Calculated properties

| compound | space group | system | functional | remark | result |
|---|---|---|---|---|---|
| α-quartz SiO2(10-10) surface with 7.6 vicinal Si-OH groups per nm² | - | etch step (*O)2SiF2 + HF(g) → (*O)SiF3 + *OH (HF breaking the Si-O back bond; once the site has reacted with 1 HF), simulation cell of 1.31 nm² | r²SCAN+rVV10 | - | slab HOMO energy vs. vacuum before the reaction step -8.29 eV; position of the slab's lowest empty level prior to reaction, with the vacuum level set to zero -2.08 eV; change in the slab's outward dipole per simulation cell on going from the unreacted surface to the saddle point -0.24 e Å |
| Ni thermal ALD on Ni(111) with Ni(CO)4 as the precursor and HCOOH as the co-reactant | - | doses: 10 Pa for 2 s then 100 Pa for 10 s, with 5 s purges | a mean-field microkinetic model on optB88-vdW//rev-vdW-DF2 (worse than guessing on published processes) | this model missed its lab check; the model has no sink for the precursor's carbon, so any that stays limits growth; unlimited, CVD-like growth from an endless supply of gas, with solid C favoured | net GPC (Ni, 100 °C) 10 atoms/nm²; net GPC (Ni, 200 °C) 5400 atoms/nm²; net GPC (Ni, 300 °C) 160000 atoms/nm²; net GPC (Ni, 400 °C) 160000 atoms/nm² |
| LaCl3(10-10) | - | reaction La* + Cl* + CH3SH(g) → La(SCH3)* + HCl(g) at a top La atom (originally bonded to 8 Cl), 1.96 nm² cell | ωB97M-V//r²SCAN+rVV10 | not checked against measurements | ΔE of ligand uptake 0.45 eV |
| gas-phase ligand exchange between RuH2F3 and AlH3 to form RuH3F2 and AlH2F | - | - | ωB97M-V//ωB97X-D3(BJ) | not checked against measurements; a species has a lower, rearranged form; a species is a high-lying doublet, not what would really form | heat of reaction ΔH at 298 K -326.4 kJ mol⁻¹; free enthalpy of reaction ΔrG at 100 °C and 1 bar -333.4 kJ mol⁻¹; free enthalpy of reaction ΔrG at 200 °C and 1 bar -335.6 kJ mol⁻¹; free enthalpy of reaction ΔrG at 300 °C and 1 bar -337.8 kJ mol⁻¹; free enthalpy of reaction ΔrG at 400 °C and 1 bar -340.0 kJ mol⁻¹ |
| wurtzite Al0.75Y0.25N(0001) capacitor with Zr(0001) electrodes under short-circuit boundary conditions | - | N = 8 cation planes, ordered zigzag-chain alloy, hcp Zr electrodes strained to the film, single domain, planes counted starting at the tail-side interface of P | r²SCAN+rVV10 | not checked against measurements; an interface reacted | LDOS at EF (cation plane 7) 0.0061 per eV per cation; LDOS at EF (cation plane 8) 0.050 per eV per cation |
| monoclinic HfO2 | P21/c | W on Hf's site next to Zr on Hf's site, charge +1, spin 1/2, about C1 symmetry, nucleus: Hf with 7 O at 2.04 to 2.28 Å, 3.41 Å from the atom with the most spin | HSE06 | - | N↑ − N↓ in the atom's Voronoi cell 0.006 electrons; d contribution to the site's PAW-sphere spin magnetisation 0.005 electrons |
| Ru(0001), with a quarter layer of O in hcp hollows (2×2) | - | O atom (in C12H9Co2O6; bonded to C; O-C 1.14 Å; one of 2 alike) of reacted dicobalt hexacarbonyl tert-butylacetylene (split into C12H9Co2O6 (on O and Ru) and H (on Ru)), coverage 0.57 per nm² | RPBE ΔSCF on r²SCAN+rVV10 geometries | its lab check passed, but had no case like this; other products may be lower | O 1s binding energy (referenced to the Fermi level, calibrated to one measured line) 532.47 eV |
| O-site Cl in amorphous In-Ga mixed oxide ([In]:[Ga] = 1:2) | - | - | HSE06 | a learned potential made the glass; not checked against measurements; a lower hop is often missed; one hop doesn't show how mobile it is | spread (standard deviation) across sites of the lowest one-hop diffusion barrier of Cl, charge +1 0.81 eV |
| 2H-MoTe2 | P63/mmc | vanadium (V, which isn't a vacancy) on Mo's site | HSE06 | less sure for a partly filled d or f shell; this method missed its lab check | transition level ε(0/-) measured from the VBM 0.30 eV; transition level ε(0/-) measured down from the CBM 0.91 eV |
| the reaction Ni(CH2CHCH2)(Cp)* → Ni(Cp)* + CH2CHCH2* on Ni-terminated δ-Ni2Si(100) (axes b < a < c) precovered with 13.4 Si per nm² | - | 1.05 nm² cell | rev-vdW-DF2 | this method missed its lab check on clean surfaces' barriers; the surface itself rearranges; it binds differently on the clean surface; the clean surface's value is doubtful | transition-state energy relative to that on the clean surface, both referenced to the gas phase 0.92 eV |
| thermal ALD of Ti5Si3 on Si/Ti-terminated Ti5Si3(0001) from Ti(N(CH3)2)2Cl2, then SiH3N(CH3)2 | - | doses: 10 Pa for 2 s then 100 Pa for 10 s, with 5 s purges | a mean-field microkinetic model on optB88-vdW//rev-vdW-DF2 (worse than guessing on published processes) | this model missed its lab check; growth from the precursor alone may be false; the model has no sink for the precursor's carbon, so any that stays limits growth; no growth of Ti5Si3, with solid SiC favoured; that may be false, as this functional puts deposition too far uphill; the precursor alone deposits more if its residues can form a compound | net GPC (Si, 400 °C) 0.00 atoms/nm²; net GPC (Ti, 400 °C) 0.00 atoms/nm² |
| oxygen vacancy near the a-La2O3/a-HfO2 interface | - | at a depth of 5.2 Å in amorphous HfO2 from interface 2, 3-fold coordinated by Hf | HISS | one site in one model; includes a wider rearrangement of the stack; not converged with the cell's size; a lower structure may be missing; the same calculation in HSE06 missed its lab check | +2/0 trap level above the valence band edge of amorphous La2O3 4.14 eV |